Computed values

1. clean Al(111), O atom (bonded to 3 Al of the surface) of reacted CO2 (split into O (on Al) and CO (on Al)), surface concentration Γ = 0.91 nm⁻²: PBEsol ΔSCF on r2SCAN+rVV10 geometries (remark: not checked against measurements; other products may be lower) O 1s binding energy shift relative to O bonded to C in gas-phase CO$_2$ (work function of the adsorbate-free surface added) -6.29 eV
2. MoO$_2$I$_2$ adsorbed on the Mo(321) surface precovered with 16.2 × 10^14 B atoms/cm², A = 1.11 nm²: RPBE//rev-vdW-DF2 (remark: the same calculation in rev-vdW-DF2 missed its lab check on clean surfaces; it may split as it lands; the search may have missed a lower arrangement of the layer; the clean surface was searched harder than the layer) change in adsorbate binding energy from the clean surface (positive = weakened, negative = strengthened) 3.30 eV
3. orthorhombic molybdenum carbide (Mo$_2$C) in Pbcn, interstitial indium (In$_\text{i}$) diffusion, b > c > a: r2SCAN Bader atomic charge of indium in the transition-state configuration 0.28 e, transition-state indium magnetic moment 0 μ_B, saddle-point relaxation volume 21.4 Å^3, minimum In-Mo distance at the transition state 2.42 Å, minimum In-C distance at the transition state 2.75 Å
4. In3AlAs4 in P-43m, Nb on Al's site, an ordered alloy: r2SCAN+rVV10 with HSE06 band edges (remark: spin-orbit coupling matters here, and is left out; less sure for a partly filled d or f shell; a charge may not be stable) charge-state transition level (2+/+) referenced to the VBM 0.30 eV, charge-state transition level (2+/+) under the CBM 0.74 eV
5. (101)-oriented alpha-cristobalite SiO$_2$ with 4.9 Q3 Si-OH surface sites per nm², band of the Si-O stretch of OH bonded to Hf and Si (one mode per cell) at the reacting site before the step O-HfCl3* + H2S → O-HfCl2(SH)* + HCl (earlier: HfCl4 binds at O-H and loses Cl as HCl), simulation cell of 1.6 nm²: PBEsol (remark: not checked against measurements; less sure, as it couples to atoms that were held) out-of-plane IR intensity per cell 47 km/mol
6. a-GaZnO (Ga:Zn = 1:5), O atom (bonded to 4 Zn at 1.96 to 2.01 Å), sample 6, generated by quenching, no defect introduced: LAK on r2SCAN geometries (remark: such values missed their lab check; a learned potential made the glass) oxygen-17 quadrupolar coupling C_Q 2.00 MHz
7. Si dangling bond with mixed back-bonding (two O, one Si) near SiO$_2$-covered Si(111), 1.4 Å into the amorphous SiO2 from interface 1, total charge 0, reaction: Si• + NH3 → Si-NH2 + H: HSE06 (remark: one path at one site in one model; the bonds that change differ from those named; the released atom ends up bonded, not free; only one step of a longer route, starting from an intermediate; not checked against measurements) reverse activation energy 0.31 eV
8. Aurivillius-phase SrBi$_2$Ta$_2$O$_9$ in Cmc2$_1$, cadmium dopant on a strontium site (Cd$_\text{Sr}$): HSE06 (remark: this charge state isn't settled) d$_{NN}$(Cd–O) at q = +2 2.25 Å, Δr(Cd) from the lattice site, q = +2 0.32 Å
9. surface-hydroxylated (0001) α-Al$_2$O$_3$ (areal density of bridging OH = 15.3 nm⁻²), Sb atom (in Cl2Sb; bonded to 2 Cl, and to O of the surface) of the adsorbed product of the step O-H* + SbCl3 → O-SbCl2* + HCl, surface concentration Γ = 0.73 nm⁻²: r2SCAN on r2SCAN+rVV10 geometries (remark: the product may have lower forms) Q$_{Bader}$ of Sb (ground state) 1.80 e
10. zinc blende ZnS in F-43m, silver–sodium defect pair (Ag$_\text{Zn}$–Na$_\text{Zn}$), most stable geometry for each charge state: HSE06 (remark: not checked against measurements) minimum principal component of the elastic dipole tensor for q = 0 (positive = expansive) 3.8 eV, intermediate principal elastic dipole component, charge 0 (sign convention: positive = expansive) 12.8 eV, P$_1$ in the 0 charge state (elastic dipole principal values ordered P$_1$ ≥ P$_2$ ≥ P$_3$, positive for dilatation of the crystal) 14.6 eV
11. 4H-SiC, vanadium dopant on a carbon site, at the 2a Wyckoff position with 4 Si nearest neighbours, average distance 1.89 Å: DD-RSH-CAM (remark: this method missed its lab check on levels) zero-phonon energy for electron capture at a centre of charge +2 1.96 eV, d$_{FC}$ (electron capture, initial charge state +2) 0.37 eV, mean phonon energy E$_{ph}$ for capture of an electron by the +2 charge state 70 meV, lower limit on the Huang–Rhys factor for electron capture by a center of charge +2 5.3, classical barrier for nonradiative electron capture in the +2 charge state 1.70 eV, PL peak position for radiative electron capture by the +2 charge state 1.59 eV
12. diamond-cubic Ge in Fd-3m, tin–hydrogen defect pair (Sn$_\text{Ge}$–H$_\text{i}$), at the measured lattice, charge -1, C3v symmetry, local vibrational mode: the 2nd highest of 2, a bend or wag of H across its bond to Ge, 2-fold degenerate: r2SCAN (remark: the cell may be too small) fractional contribution of the defect's hydrogen atom to the kinetic energy of the mode 0.99
13. Hf_Sc in ScSi(010) (Sc termination, depth 4.8 Å), axis convention c < a < b: rev-vdW-DF2 (remark: run without spin, though it may be magnetic) z(Hf) − z(top atoms of clean surface) -4.84 Å, off-centre displacement of the hafnium atom 0.02 Å, distance from the hafnium atom to its nearest silicon neighbor 2.72 Å, distance from the hafnium atom to its nearest scandium neighbor 3.29 Å, AIM atomic charge q_Hf 1.15 e, largest host-lattice atomic displacement u$_{max}$ 0.05 Å
14. dissociation of surface-bound cyclo[CH$_2$CH$_2$CH$_2$CH$_2$CH] into cyclo[CH$_2$CH$_2$CH$_2$CHCH]* and H* on Ni$_2$Al$_3$(10-11) terminated by Al: harmonic transition-state theory on optB88-vdW//rev-vdW-DF2 (remark: the same calculation in rev-vdW-DF2 missed its lab check on barriers) log10 of the rate constant of the forward reaction in s⁻¹ at 200 °C 2.8, log10 of the rate constant of the forward reaction in s⁻¹ at 300 °C 4.7, log10 of the rate constant of the forward reaction in s⁻¹ at 400 °C 5.9, log10(k$_{rev}$/s⁻¹) at 300 °C, per site at unit coverages 1.2
15. the gas-phase abstraction RhH(PF3)4 + CH3 → Rh(PF3)4 + CH4: PW6B95-D3(BJ)//ωB97X-D3(BJ) (remark: the same calculation in ωB97M-V missed its lab check on transition metals' reaction enthalpies) 298 K reaction enthalpy -130.2 kJ mol⁻¹
16. the reaction 3 HfI4(g) + 9/2 N2H4(g) → Hf3N4(s) + 3/2 N2(g) + 2 NH3(g) + 12 HI(g): rev-vdW-DF2 (remark: this method missed its lab check, putting depositions too far uphill) E$_{elec}$(products) − E$_{elec}$(reactants) 0.25 eV, ΔG$_{rxn}$ (200 °C, each gas at 1 bar) -6.21 eV, ΔG$_{rxn}$ (300 °C, each gas at 1 bar) -7.17 eV, ΔG$_{rxn}$ (400 °C, each gas at 1 bar) -8.14 eV